Computed values

Crystal  Space group  Method  Remark  Mixing energy relative to Si₅C₃Ge₂ and Si₅C₃Sn₂ in the Cm structure [meV/atom]
Si₅C₃SnGe  Cm  DFT (PBE)  doubtful: the cell and its end members may not have kept one structure  52.18